Computed values

Formula	Space group	Theory	Result
Fe4Co8AlSi3	R-3m	r2SCAN with spin–orbit coupling	MAE/V -0.0095 MJ/m³; magnetocrystalline anisotropy (MCA) -0.0009 meV per magnetic atom; μ₀M_spin 1.51 T
Fr2CoO3	Cmcm	r2SCAN with spin–orbit coupling	MAE/V 0.59 MJ/m³; magnetocrystalline anisotropy (MCA) 0.52 meV per magnetic atom